Computed values

Within PBEsol, h-BN-like ZnO with 2.08% Hf and 2.08% compensating vacancies on the cation sublattice, constrained to be planar (stress-free, one quasi-random Zn46HfO48 cell) (remark: not checked against measurements) is found to have a lattice constant a of 3.405 Å and a lattice constant c of 4.530 Å.